DFT results

At the r²SCAN + SOC level, ZrCuGa (#194) (after r2SCAN structural relaxation) (remark: the lattice has imaginary phonons at 295 K in one or more functionals) shows a Sharvin conductance per unit area through the (0001) plane of 0.701 ×10¹⁵ S/m², a Sharvin conductance per unit area through the (10-10) plane of 0.616 ×10¹⁵ S/m², a Sharvin conductance per unit area through the (11-20) plane of 0.632 ×10¹⁵ S/m² and a Sharvin conductance per unit area through the (10-11) plane of 0.689 ×10¹⁵ S/m².

According to DFT-r2SCAN, Nb on Si's site in diamond cubic Si (Fd-3m) (in its lowest form at each charge) has a relaxation volume of the defect with charge 0 of 10.0 Å³, a minimum dE_f/dε over defect orientations for biaxial tensile strain in the (001) plane, charge state 0 of -94 meV/%, a maximum dE_f/dε over defect orientations for biaxial tensile strain in the (001) plane, charge state 0 of -41 meV/%, a strain derivative of the defect formation energy for uniaxial stress along [110] (tensile strain positive), charge state 0, minimum over defect orientations of -44 meV/% and a strain derivative of the defect formation energy for uniaxial stress along [110] (tensile strain positive), charge state 0, maximum over defect orientations of -19 meV/%.

At the DFT-HSE06 level, a complex of a H interstitial defect and Al at the Si position in 4H-SiC (#186) (4H polytype, charge -1, spin 1/2, on the quasi-cubic site of Si, about Cs symmetry, nucleus: Si with 4 C at 1.89 to 1.91 Å and 1 H at 2.02 Å, 2.02 Å from the atom with the most spin) (remark: this charge is never the stable one; the isotropic part lacks core polarization) shows a weakest principal silicon-29 hyperfine coupling of -28.0 MHz, an intermediate-magnitude principal value of the ²⁹Si hyperfine tensor of -29.1 MHz and a ²⁹Si A-tensor eigenvalue of greatest magnitude of -29.6 MHz.

At the ωB97M-V//r²SCAN+rVV10 level, an inhibitor layer of 1-hexene (bound by BuCHCH2 + H* → C6H13*) on a-SiO2 with a surface OH coverage of 4.1 per nm² (lateral cell area: 1.45 nm²) (remark: r2SCAN+rVV10 missed its lab check on layers' densities and losses; one patch of a glass that a learned potential made; the slab has a lower form; this layer may not form) shows a θ_sat, until sites run out or further molecules gain over 0.6 eV less than the first of 3.4 molecules per nm².

According to PBE0-D3(BJ) on r²SCAN+rVV10 geometries, the reaction Si-O + H2O → Si-OH + H-O of one molecule with one Si-O bond in MgSiO3 glass (average of 3 typical bonds) (remark: barely checked against measurements; a learned potential made the glass; probably about 0.2 eV too low, to judge by coupled cluster on molecules; the search is unsure in glasses with a metal; at some sites the attacked bond doesn't fully break) has an E(TS) − E(free molecule) − E(empty glass) of 1.34 eV.

According to PBEsol ΔSCF on r²SCAN+rVV10 geometries, a C atom (in C2H5O; bonded to 3 H and C) of reacted Si(OEt)4 (split into C6H15O3Si (on O and Zn) and C2H5O (on Zn)) on bare amorphous InGaZnO4 (coverage 0.86 per nm²) (remark: its lab check passed, but had no case like this; one small patch, and a learned potential made the glass; other products may be lower) has a C 1s core-level binding energy (CLBE, from the surface's pre-adsorption vacuum level, aligned to one measured peak) of 290.11 eV.

At the ωB97X-D3(BJ) level, gaseous Ir(O2CH)⁺ (doublet, cation of: (formato)iridium) shows a Hirshfeld partial charge on iridium of 0.81 e, a Hirshfeld charge on the formato ligand of 0.19 e, a Hirshfeld spin population on the Ir atom of 1.00 and a Hirshfeld spin population on the formato ligand of 0.00.

According to CCSD(T)//ωB97X-D3(BJ), the gas-phase dissociative electron attachment e⁻ + AuMe(NH3) → AuMe⁻ + NH3 (remark: not checked against measurements) has a thermochemical threshold at 0 K of 0.64 eV.

At the HSE06 on r²SCAN+rVV10 geometries level, polar orthorhombic (Pca21) ZrO2 with Sn on 6.25% of the cation sites and uncompensated vacancies on 1.56% of the O sites (stress-free, one quasi-random Zr30Sn2O63 cell, uniform polarization reversal with oxygen crossing the cation planes, through Pbcm) (remark: not checked against measurements) shows a ferroelectric switching barrier of 154.8 meV per formula unit.

At the ωB97X-D3(BJ) level, gaseous GaFCl⁺ (singlet, cation of: chlorofluorogallium) shows a Hirshfeld partial charge on gallium of 1.07 e, a Hirshfeld partial charge on fluorine of -0.16 e and a Hirshfeld partial charge on chlorine of 0.09 e.

According to r²SCAN on r²SCAN+rVV10 geometries, reacted Mo(C6H6)2 (split into C12H10Mo (on Ru) and 2 × H (on Ru)) on adsorbate-free Ru(0001) (surface concentration Γ = 0.99 nm⁻²) (remark: other products may be lower) has a work function with the adsorbate present of 3.23 eV.

At the r²SCAN-D4//PBE0-D3(BJ) level, the gas-phase reaction SeH(NH2) → Se + NH3 (remark: not checked against measurements; the products need a change of spin) shows a one-step activation enthalpy at 298 K of 145.9 kJ/mol.

At the DFT-r2SCAN level, the F-43m InAs host with silicon incorporated at 1.56% of the indium lattice positions (2.8×10²⁰ cm⁻³) (regular array of uncharged dopant atoms, r2SCAN+rVV10-optimized cell of the undoped host, spin-orbit effects omitted) (remark: not checked against measurements) shows a free-electron-to-donor ratio n/N_D of 1.

At the DFT-r2SCAN level, a complex of a H interstitial defect and a P vacancy in zincblende InP (#216) (defect charge of 0) (remark: such values missed their lab check, which had only other elements; one k-point can split like atoms by about 0.3 eV) shows an initial-state In 3d core-level binding-energy shift relative to the perfect crystal, averaged over 2 atoms 4.4 Å from the defect center of -0.02 eV, an initial-state P 2p core-level binding energy shift relative to the pristine crystal for an atom 4.7 Å from the defect center of -0.13 eV and an initial-state In 3d core-level binding-energy shift relative to the perfect crystal, averaged over 2 atoms 5.6 Å from the defect center of -0.15 eV.

At the transition-state theory on HSE06-D3(BJ)//r²SCAN+rVV10 level, the reaction H* + H* → H2(g) (recombinative desorption; both atoms leave one Ge atom) with both atoms from the first of two neighbouring top atoms that aren't dimerised (GeH-H and GeH-H) on H-covered Ge(001)-2×1, strained by −1.5% in its plane (2.48 nm² cell) (remark: r2SCAN+rVV10 missed its lab check on barriers) shows a log10 of the rate constant in s⁻¹ at 300 °C of -0.9, a log10 of the rate constant in s⁻¹ at 400 °C of 1.3 and a log10 of the rate constant in s⁻¹ at 500 °C of 2.9.

At the LAK on r²SCAN geometries level, an O atom (neighbours Ga at 1.82 Å (which has 4 O), Zn at 1.93 Å (4 O), Zn at 1.97 Å (4 O); 3.84 Å from the defect) at an O vacancy holding one H (charge -1; as H on metal; the missing O was bonded to 2 In and 1 Ga; nearest metals Ga at 1.8 Å, In at 2.2 Å, In at 2.4 Å, Ga at 3.4 Å and Zn at 3.5 Å) in non-crystalline In–Ga–Zn oxide with [In]:[Ga]:[Zn] = 3:1:2 (remark: such values missed their lab check; a learned potential made the glass; it may ionize in a larger cell; metals trap two of the electrons, and in HSE06 such forms are almost never as stable as charge +1) shows a ¹⁷O NMR quadrupolar coupling parameter C_Q of 4.52 MHz and an EFG asymmetry parameter η of 0.64.

At the HSE06 on r²SCAN+rVV10 geometries level, α-PbO2-type TiO2 with 1 Ba for Ti and 2 Ta for Ti in 16 formula units (lowest arrangement found, stress-free) (remark: the same calculation in r2SCAN+rVV10 missed its lab check; the rutile cell is partly reconstructed; the rutile cell can't hold a distortion that may lower it; the α-PbO2-type cell is partly reconstructed; these methods wrongly put other TiO2 phases below rutile; the α-PbO2-type cell's phonons weren't tested) shows an energy relative to rutile of -63.9 meV per formula unit.

At the PBEsol on rescaled r²SCAN geometries level, a freestanding (100) thin film (t = 0.77 nm) of NiSi (#62) (slab of 12 atomic layers cleaved to leave Si 0.87 Å above the underlying Ni plane on each face) (remark: this method missed its lab check on elements' work functions) shows a workfunction ϕ of 4.87 eV.

According to r²SCAN-D4//ωB97X-D3(BJ), dissociative electron ionisation of an isolated GeCl(NH2)2 molecule into Ge(NH2)2⁺, atomic chlorine and 2 outgoing electrons (remark: not checked against measurements) has a thermochemical threshold at 0 K of 10.71 eV.

According to PBE0-D3(BJ)//ωB97X-D3(BJ), the gas-phase ion-pair formation e⁻ + GeF4(SMe2) → GeF4⁻ + Me2S⁺ + e⁻ (remark: not checked against measurements) has a thermochemical threshold at 0 K of 7.45 eV.

According to ωB97M(2)//PBE0-D3(BJ), the gas-phase reaction SnMe3(OiPr) → SnMe3 + OiPr (remark: not checked against measurements) has a bond dissociation enthalpy, ΔH_298 of 357.0 kJ/mol.

According to r²SCAN-D4//ωB97X-D3(BJ), the gas-phase dissociative electron attachment e⁻ + MoO2(OMe)2 → MoO2(OMe) + OCH3⁻ (remark: not checked against measurements) has a thermochemical threshold at 0 K of 2.73 eV.

According to HSE06 on r²SCAN geometries, a Zn atom (neighbours O at 1.95, 1.95 and 2.05 Å; nearest metal Ga at 2.64 Å; 4.6 Å from the defect) at an O vacancy holding one H (charge 0; as H on metal; the missing O was bonded to 2 Ga and 2 Zn; nearest metals Zn at 1.9 Å, Zn at 2.0 Å, Ga at 2.4 Å, Ga at 2.4 Å and Zn at 3.1 Å) in Ga-Zn-O in the amorphous phase (Ga:Zn at. ratio 1:1) (remark: not checked against measurements; a learned potential made the glass; the isotropic part lacks core polarization; this form is never the stable one in HSE06) has a contact hyperfine coupling to the Zn-67 nucleus of 199 MHz, a ⁶⁷Zn hyperfine tensor eigenvalue closest to zero of 189 MHz, a zinc-67 principal hyperfine parameter A of intermediate magnitude of 190 MHz and a largest-magnitude principal component of the zinc-67 hyperfine interaction of 217 MHz.

According to transition-state theory on HSE06-D3(BJ)//r²SCAN+rVV10, the reaction O-H* + HfCl4 → O-HfCl3* + HCl at a full inhibitor layer of pyridine (bound by pyridine + H* → C5H6N*; 1.4 per nm²) on amorphous TiO2 with 4.1 OH per nm² (1.46 nm² cell, gas at 10 Pa) (remark: not checked against measurements; from a constrained structure, not a true saddle; includes a rearrangement of the surface; one patch of a glass that a learned potential made; the reference layer relaxed to a lower form; with estimated vibrations) has an Arrhenius activation energy for reaction from the adsorbed state (250 °C) of 0.36 eV, a log10[k(250 °C)/s⁻¹] for the adsorbed precursor state reacting of 9.7 and a log10 of the reaction probability per impingement at T = 250 °C of 0.0.

According to ωB97M-V/C-PCM//B3LYP-D4, HCl-mediated Y–O bond scission in the Y2O3 model cluster YF2(H2O)-OY(OH)2(H2O) in water (explicit solvation by 3 extra waters, 1 molar etchant in preassociated form, bond from metal to entering group formed first) (remark: this method missed its lab check; includes the metal's uptake of water; the metal may hold too few waters; forms with a further bridge, which can be much lower, were left out) has a reactant-complex free energy at 25 °C, referenced to the free reactants of -183.6 kJ/mol, a Gibbs free energy change at 25 °C from the separated reactants to transition state 1 (Y-Cl bond-forming step) of -181.2 kJ/mol, a G_rel of the intermediate after coordination of a new non-water ligand to the metal and before bond cleavage (25 °C, reference: separated reactants) of -181.7 kJ/mol and a product-complex free energy at 25 °C, referenced to the free reactants of -111.8 kJ/mol.

According to ωB97M-V//ωB97X-D3(BJ), the gas-phase dissociative electron attachment e⁻ + Te(SH)2 → Te(SH) + SH⁻ (remark: not checked against measurements) has a thermochemical threshold at 0 K of -0.12 eV.

According to RPBE, the Σ55 (9-52)[11-2] symmetric tilt grain boundary in bcc W (remark: the same calculation in r2SCAN missed its lab check) has a grain boundary formation energy of 2.590 J m-2.

According to rev-vdW-DF2, the Ir(CH3C(O)CHC(CH2)O) adspecies on (110)-oriented IrAl ending in a mixed Al/Ir layer has a net atoms-in-molecules (AIM) charge of the adsorbate of -2.30 e, a ΔWF on adsorption, 1.02 nm² per adsorbate of -0.80 eV and a maximum harmonic vibrational wavenumber of the adsorbate of 3053 1/cm.

According to transition-state theory on r²SCAN+rVV10, the reaction [C4H9S]* + MoCl5 → Cl* + [C4H9S]MoCl4 at a full inhibitor layer of butanethiol (bound by BuSH → C4H9S* + H*; 0.8 per nm²) on bare amorphous HfO2 (1.19 nm² cell, gas at 10 Pa) (remark: not checked against measurements; one patch of a glass that a learned potential made; with estimated vibrations) has an Arrhenius activation energy for reaction from the adsorbed state (400 °C) of 1.39 eV, a log10 of the prefactor of the reaction from the adsorbed state in s⁻¹ at 400 °C of 13.2, a log10[k(400 °C)/s⁻¹] for the adsorbed precursor state reacting of 2.8, a decadic logarithm of the reverse reaction rate constant, k in s⁻¹, at 400 °C of 8.1, an Arrhenius desorption energy E_des of the gaseous product, T = 400 °C of 1.06 eV and a log10(ν_des / s⁻¹) of the gaseous product at 400 °C of 18.6.

At the B2GP-PLYP-D3(BJ)//ωB97X-D3(BJ) level, the gas-phase bond fission of CH3CCl3 yielding CH3CCl2 + Cl (parent molecule: 1,1,1-trichloroethane) (remark: not checked against measurements) shows a D_0 of 3.04 eV.

At the RPBE-D3//r²SCAN+rVV10 level, OH adsorbed on Si0.5Ge0.5(100)-(2×1), with one Cl on each dimer atom (coverage 0.82 per nm², intact) (remark: not checked against measurements; one random arrangement of the alloy; a bond of the surface opens) shows an adsorption energy (negative if bound) of -2.83 eV.

At the optB88-vdW//rev-vdW-DF2 level, the Ta(CH3C(CH2)CH3)I4 surface species on the Al-terminated (110) facet of Al3Ta (remark: the same calculation in rev-vdW-DF2 missed its lab check) shows a formation energy relative to Ta(s), CH4(g), HI(g) and H2(g) of -2.09 eV.